DFT results

Y6SbAs3Se2 [C2] by optB88-vdW (remark: doubtful: it includes the strain energy of another functional's geometry) => energy of mixing from Y3Sb2Se and Y3As2Se in the Immm structure 10.32 meV/atom